First-principles data

We ran DFT-r2SCAN on AuScZn4 (P6/mmm) and found that its Fermi-level density of states is 0.26 per eV per atom.